Computed values

AlGa2P2Sb (Cm) (-2% isotropic strain within the (100) plane) was studied in GW (G₀W₀@HSE06), where its theoretical minimum vertical band gap equals 1.370 eV.
Within SG4, Pb2CGe (P-4m2) is found to have a ΔEf of 1.03 eV atom⁻¹.
AuCOBr (Pmmn) was studied in r2SCAN+D3(BJ) (remark: without LO-TO splitting), where its highest-frequency Γ mode without LO–TO splitting equals 2187 cm-1.
HfZrN2O (I4mm) (under 3 GPa pressure) was studied in GGA-PBEsol (remark: doubtful), where its κL (⊥ c, 300 K) equals 21.81 W/mK and its κph ∥ c at room temperature equals 9.125 W/mK.
Ga3AlPBi3 (Pmm2) was studied in HSE, where its theoretical energy band gap equals 0.00 eV.
Within PET-MAD-S 1.6 (machine-learned potential), In2Ga3SbAs4 (R3m) is found to have a bulk modulus of 55 GPa.
In3BP4 (Pmm2) was studied in GFN1-xTB (tight binding), where its volume equals 22.4 Å³/atom.
Within PET-MAD-S 1.6 (machine-learned potential), CsTl2InBr4 (P2/m) is found to have a bulk modulus of 17 GPa.